DFT results

| compound | symmetry | case | method | remark | result |
|---|---|---|---|---|---|
| In3PbBi | P21/m | - | hybrid DFT (HSE06) | doubtful | density of states within about 0.2 eV of the Fermi level 0.262 states/eV per atom |
| YNbGe | I4/mmm | - | BEEF-vdW | - | density of states within about 0.2 eV of the Fermi level 1.132 states/eV per atom |
| Pt$_{3}$Cu$_{2}$ | R$\bar{3}$m, #166 | - | DFT (LDA) | - | density of states within about 0.2 eV of the Fermi level 0.903 states/eV per atom |
| YTi$_{2}$S$_{4}$I | P4/mmm, #123 | -3% (001) biaxial strain | LAK | - | density of states within about 0.2 eV of the Fermi level 0.699 states/eV per atom |
| MnIrNiAl | Pmmm, #47 | - | hybrid DFT (HSE06) | doubtful: it relaxed to a cell whose proportions differ from the given one's by over 8% | density of states within about 0.2 eV of the Fermi level 0.144 states/eV per atom; spin polarisation near the Fermi level 79.73 %; largest spin moment on one atom 4.072 μB |
| VPtSSe3 | P3m1 | - | r²SCAN+SOC | - | density of states within about 0.2 eV of the Fermi level 0.454 states/eV per atom; largest spin moment on one atom 1.577 μB; largest orbital moment on one atom, in size 0.045 μB |
| CdO | Pm-3m | at 12 GPa | DFT (LDA) | - | density of states within about 0.2 eV of the Fermi level 0.196 states/eV per atom; mean Fermi velocity 1.721 10⁵ m/s |
| ordered Sr$_{0.2}$Ca$_{0.8}$Ag | P4/mmm, #123 | -0.5% (001) biaxial strain | HISS | - | density of states within about 0.2 eV of the Fermi level 0.591 states/eV per atom |